DFT results

Formula	System	Theory	Remark	²⁷Al quadrupolar coupling constant [MHz]	Integrated spin magnetization in the atom's Voronoi volume [electrons]
corundum (Al₂O₃)	(C_Al + V_Al) complex, charge 0, spin 1, about C1 symmetry, nucleus: Al with 6 O at 1.84 to 1.98 Å, 1.87 Å from the atom with the most spin	PBEsol on HSE06 geometries	the ground state is unsure	-2.56	-0.004
AlN (aluminum nitride)	(B_Al + V_Al) complex, charge -2, spin 1/2, about C1 symmetry, nucleus: Al with 4 N at 1.88 to 1.94 Å, 1.94 Å from the atom with the most spin	PBEsol on HSE06 geometries	-	4.97	0.002